Calculated properties

substitutional N on an O site near the amorphous SiO2/amorphous InGaZnO4 interface (6.3 Å into the amorphous InGaZnO4 from interface 2) was studied in r²SCAN (remark: one site in one model; the glass itself may hold the carrier; includes a wider rearrangement of the stack; an unsure charge correction; the same calculation in HSE06 missed its lab check), where its trap energy ET − EV for the +3/+2 transition, with respect to the a-InGaZnO4 valence band equals 1.26 eV.
substitutional N on an O site near the amorphous Al2O3/amorphous InGaZnO4 interface (6.5 Å into the amorphous InGaZnO4 from interface 1) was studied in r²SCAN (remark: one site in one model; the glass itself may hold the carrier; includes a wider rearrangement of the stack; a lower state of another sort isn't counted; an unsure charge correction; its depth differs with its charge; the same calculation in HSE06 missed its lab check), where its trap energy ET − EV for the +7/+5 transition, with respect to the a-InGaZnO4 valence band equals 0.33 eV and its trap energy ET − EV for the +5/+3 transition, with respect to the a-InGaZnO4 valence band equals 0.78 eV.